{"compound": "Si0.5Ge0.5(100)-(2×1), with one Cl on each dimer atom", "system": "one impact of a neutral 25 eV Ar atom, incident along the normal, aimed at a point 0.1 Å from the highest Si atom, on a line that passes 0.64 Å from Cl 1.9 Å above the top and 0.10 Å from Si at the top, slab at 0 K", "method": "r2SCAN molecular dynamics", "remark": "one trajectory, not a mean", "largest depth attained by Ar along the inward normal from the uppermost host atom (negative above it) [Å]": -2.21, "minimum over time of the distance from the projectile to the nearest Cl atom [Å]": 1.67, "minimum over time of the distance from the projectile to the nearest Ge atom [Å]": 2.70, "minimum over time of the distance from the projectile to the nearest Si atom [Å]": 3.02, "maximum recoil energy of any Si target atom [eV]": 2.83, "maximum recoil energy of any Ge target atom [eV]": 1.57}
{"compound": "NH2/NH-terminated amorphous Si3N4 after structural rearrangement", "system": "one impact of a neutral 35 eV Ar atom, incident along the normal, aimed at a point 0.1 Å from the highest Si atom, on a line that passes 0.60 Å from H 0.7 Å above the top and 0.66 Å from N at the top, slab at 0 K", "method": "r2SCAN molecular dynamics", "remark": "one trajectory, not a mean; a learned potential made the glass", "largest depth attained by Ar along the inward normal from the uppermost host atom (negative above it) [Å]": 0.59, "minimum over time of the distance from the projectile to the nearest H atom [Å]": 1.54, "minimum over time of the distance from the projectile to the nearest N atom [Å]": 1.68, "minimum over time of the distance from the projectile to the nearest Si atom [Å]": 1.94}
{"compound": "initially bare W(110) after adding 14.2 O per nm²", "system": "one impact of a neutral 15 eV Ar atom, incident along the normal, aimed at a point 0.1 Å from the middle of the widest gap between the top atoms, on a line that passes 1.47 Å from O 1.2 Å above the top and 1.59 Å from O 1.2 Å above the top, slab at 0 K", "method": "r2SCAN molecular dynamics", "remark": "one trajectory, not a mean", "largest depth attained by Ar along the inward normal from the uppermost host atom (negative above it) [Å]": -1.64, "minimum over time of the distance from the projectile to the nearest O atom [Å]": 1.96, "minimum over time of the distance from the projectile to the nearest W atom [Å]": 2.05, "maximum recoil energy of any W target atom [eV]": 0.77, "maximum recoil energy of any O target atom [eV]": 1.27}
{"compound": "clean (100) surface of silicon with buckled dimers in a p(2×2) arrangement", "system": "one impact of a neutral 25 eV Ar atom, incident at 75° from the normal, on a line that passes 1.56 Å from Si at the top and 1.55 Å from Si 0.7 Å below the top, slab at 0 K", "method": "r2SCAN molecular dynamics", "remark": "one trajectory, not a mean", "largest depth attained by Ar along the inward normal from the uppermost host atom (negative above it) [Å]": -1.59, "minimum over time of the distance from the projectile to the nearest Si atom [Å]": 1.93, "maximum recoil energy of any Si target atom [eV]": 2.42}
{"compound": "clean MgO(100) surface", "system": "one impact of a neutral 50 eV Ar atom, incident along the normal, aimed at a point 0.1 Å from the middle of the widest gap between the top atoms, on a line that passes 1.40 Å from O at the top and 1.45 Å from Mg at the top, slab at 0 K", "method": "PBEsol molecular dynamics", "remark": "not checked against measurements; one trajectory, not a mean", "largest depth attained by Ar along the inward normal from the uppermost host atom (negative above it) [Å]": 3.10, "highest recoil energy among substrate atoms [eV]": 6.01}